DFT results

1. K3CeCu2Cl9 (C2/m, monoclinic): r2SCAN+rVV10 volume magnetization μ0M 0.046 T, spin polarization at the Fermi level 36 %
2. RbPbMnCl5 (C2/c): r2SCAN+U+rVV10 average spin moment per Mn atom including induced moments 5 μB